DFT results

Li3SbNi2O6 (space group C2/m), neutral antisite lithium on the nickel sublattice, simulation box of 36 atoms by r2SCAN -> net spin moment of the cell 9 μB, largest spin moment on one atom 1.658 μB
NaLi2CrO4(100) slab (space group I-42m), film thickness 10.0 Å by r2SCAN -> surface energy 0.72 J/m2